Simulation summary

TiN(111) with θ(O) = 1 at the next N sites and θ(H) = 1/3 on top of the O, bis(ethylcyclopentadienyl)ruthenium adsorbed on a full inhibitor layer of 3-hexyne (bound by hexyne + H* → C6H11*; 3.1 per nm²), cell footprint 1.62 nm²
functional: transition-state theory on r2SCAN+rVV10
remark: not checked against measurements; with estimated vibrations
log10[k_des,mol (s⁻¹)] at 150 °C: 11.9

amorphous TiO2 surface bearing 4.1 OH groups per nm², HfCl4 adsorbed on a full inhibitor layer of trimethoxy(propyl)silane (bound by Si(nPr)(OMe)3 + H* → SiC5H13O2* + CH4O; 2.0 per nm²), cell footprint 1.46 nm²
functional: transition-state theory on optB88-vdW//r2SCAN+rVV10
remark: not checked against measurements; it binds more strongly between the inhibitors; one patch of a glass that a learned potential made; with estimated vibrations
log10[k_des,mol (s⁻¹)] at 150 °C: 0.5
log10[k_des,mol (s⁻¹)] at 250 °C: 3.8
log10[k_des,mol (s⁻¹)] at 350 °C: 6.1

bare Ru(0001), tris(tert-butoxy)(hydroxy)silane adsorbed on a full inhibitor layer of butanethiol (bound by BuSH → C4H9S* + ½ H2; 5.7 per nm²), 1.57 nm² cell
functional: transition-state theory on r2SCAN+rVV10
remark: not checked against measurements; with estimated vibrations
log10[k_des,mol (s⁻¹)] at 150 °C: 12.1

hydroxylated monoclinic ZrO2(-111), with 4.5 bridging OH per nm², carrying the product of O-H* + Mo(MeCp)(CO)2(NO) → O-Mo(CO)2(NO)* + MeCpH, H2 adsorbed, cell footprint 1.33 nm²
functional: transition-state theory on rev-vdW-DF2//r2SCAN+rVV10
remark: not checked against measurements; the reference surface relaxed to a lower form
log10[k_des,mol (s⁻¹)] at 150 °C: 12.3
log10[k_des,mol (s⁻¹)] at 250 °C: 12.3
log10[k_des,mol (s⁻¹)] at 350 °C: 12.2
log10[k_des,mol (s⁻¹)] at 450 °C: 12.2

clean (111) surface of copper, bis(2,4-dimethylpentadienyl)ruthenium adsorbed on a full inhibitor layer of aniline (bound by aniline → C6H6N* + ½ H2; 5.4 per nm²), cell footprint 1.48 nm²
functional: transition-state theory on optB88-vdW//r2SCAN+rVV10
remark: not checked against measurements; with estimated vibrations
log10[k_des,mol (s⁻¹)] at 150 °C: 12.3

amorphous WO3 with 4.1 OH per nm² (a model of tungsten's native oxide), carrying the product of O-H* + Ru(acac)3 → O-Ru(acac)2* + Hacac, H2 adsorbed, cell footprint 1.46 nm²
functional: transition-state theory on optB88-vdW//r2SCAN+rVV10
remark: not checked against measurements; one patch of a glass that a learned potential made; the precursor's own reaction is doubtful
log10[k_des,mol (s⁻¹)] at 150 °C: 12.9
log10[k_des,mol (s⁻¹)] at 250 °C: 13.0
log10[k_des,mol (s⁻¹)] at 350 °C: 13.0
log10[k_des,mol (s⁻¹)] at 450 °C: 13.0

amorphous SiO2 with 4.1 OH per nm², HfCl4 adsorbed on a full inhibitor layer of (dimethylamino)dimethyl(3,3,3-trifluoropropyl)silane (bound by SiMe2(C2H4CF3)(NMe2) + H* → SiC5H10F3* + C2H7N; 2.1 per nm²), 1.45 nm² cell
functional: transition-state theory on rev-vdW-DF2//r2SCAN+rVV10
remark: not checked against measurements; one patch of a glass that a learned potential made; the slab has a lower form; with estimated vibrations
log10[k_des,mol (s⁻¹)] at 150 °C: 12.5

Cu2O(100) with 5.6 bridging OH per nm² (a model of copper's native oxide), carrying the product of O-H* + Mo(NtBu)2(NMe2)2 → O-Mo(NtBu)2(NMe2)* + HNMe2, H2 adsorbed, cell footprint 1.43 nm²
functional: transition-state theory on rev-vdW-DF2//r2SCAN+rVV10
remark: not checked against measurements
log10[k_des,mol (s⁻¹)] at 450 °C: 13.2

hydroxylated monoclinic HfO2(-111), with 2.3 terminal OH and 2.3 bridging OH per nm², tetrakis(dimethylamido)hafnium adsorbed on a full inhibitor layer of (dimethylamino)trimethylsilane (bound by SiMe3(NMe2) + H* → SiC3H9* + C2H7N; 3.1 per nm²), less one molecule per cell,, 1.31 nm² cell
functional: transition-state theory on optB88-vdW//r2SCAN+rVV10
remark: not checked against measurements; the reference layer relaxed to a lower form; with estimated vibrations
log10[k_des,mol (s⁻¹)] at 150 °C: 9.1
log10[k_des,mol (s⁻¹)] at 250 °C: 11.0
log10[k_des,mol (s⁻¹)] at 350 °C: 12.3

amorphous Ta2O5 surface bearing 4.7 OH groups per nm², H2 adsorbed on a full inhibitor layer of ethanol (bound by EtOH + OH* → C2H5O* + H2O; 4.7 per nm²), cell footprint 1.27 nm²
functional: transition-state theory on rev-vdW-DF2//r2SCAN+rVV10
remark: r2SCAN+rVV10 missed its lab check on layers' densities and losses; one patch of a glass that a learned potential made; the slab has a lower form
log10[k_des,mol (s⁻¹)] at 150 °C: 12.9
log10[k_des,mol (s⁻¹)] at 250 °C: 12.9
log10[k_des,mol (s⁻¹)] at 350 °C: 12.8
log10[k_des,mol (s⁻¹)] at 450 °C: 12.8

amorphous Si3N4 with 4.3 NH2 and 4.3 NH per nm², carrying the product of N-H* + MoO2(acac)2 → N-MoO2(acac)* + Hacac, H2 adsorbed, cell footprint 2.33 nm²
functional: transition-state theory on ωB97M-V//r2SCAN+rVV10
remark: not checked against measurements; one patch of a glass that a learned potential made; the precursor's own reaction is doubtful; the reference surface relaxed to a lower form; the slab has a lower form
log10[k_des,mol (s⁻¹)] at 150 °C: 12.6
log10[k_des,mol (s⁻¹)] at 250 °C: 12.6
log10[k_des,mol (s⁻¹)] at 350 °C: 12.5
log10[k_des,mol (s⁻¹)] at 450 °C: 12.5

bare W(110), MoCl5 adsorbed on a full inhibitor layer of CF3C2H4SH (bound by CF3C2H4SH → C3H4SF3* + ½ H2; 6.1 per nm²), less one molecule per cell,, 1.48 nm² cell
functional: transition-state theory on optB88-vdW//r2SCAN+rVV10
remark: not checked against measurements; it binds more strongly between the inhibitors; the reference layer relaxed to a lower form; with estimated vibrations
log10[k_des,mol (s⁻¹)] at 250 °C: 12.0
log10[k_des,mol (s⁻¹)] at 400 °C: 13.1

H-passivated Si(110) with a single H bonded to every outermost Si atom, methoxo(methyl)bis(methylcyclopentadienyl)hafnium adsorbed, cell footprint 1.25 nm²
functional: transition-state theory on ωB97M-V//r2SCAN+rVV10
remark: not checked against measurements
log10[k_des,mol (s⁻¹)] at 150 °C: 10.8
log10[k_des,mol (s⁻¹)] at 250 °C: 12.3

amorphous Al2O3 surface bearing 7.2 OH groups per nm², (cyclopentadienyl)indium adsorbed on a full inhibitor layer of aniline (bound by aniline + OH* → C6H6N* + H2O; 4.5 per nm²), cell footprint 1.11 nm²
functional: transition-state theory on ωB97M-V//r2SCAN+rVV10
remark: not checked against measurements; one patch of a glass that a learned potential made; the slab has a lower form; with estimated vibrations
log10[k_des,mol (s⁻¹)] at 150 °C: 12.6